First-principles data

With HSE06, we obtain for FeMoTi<sub>3</sub>V<sub>3</sub> in R-3 (superlattice with 2/2 periodicity) a calculated band-gap energy of 0.0 eV. With HSE06, we obtain for GaPd<sub>2</sub>SiSr in P4/nmm a calculated band-gap energy of 0.0 eV. Calculations on Ag<sub>2</sub>InS<sub>4</sub>Sc in P222<sub>1</sub> (superlattice with 2/2 periodicity) with PBE0 yield a calculated band-gap energy of 3.1 eV. In the lab, OZn (phase not stated) shows a band gap of 3.2 eV (probably optical gap). Calculations on B1 OZn with vdW-DF yield a calculated band-gap energy of 1.0 eV.